Calculated properties

single Cr atom adsorbed on a free-standing 1H-MoS2 monolayer containing one substitutional Nb at one Mo site, at the top of the penetration barrier
functional: r2SCAN+rVV10
shortest chromium–niobium distance: 2.42 Å
distortion energy of the sheet: 4.51 eV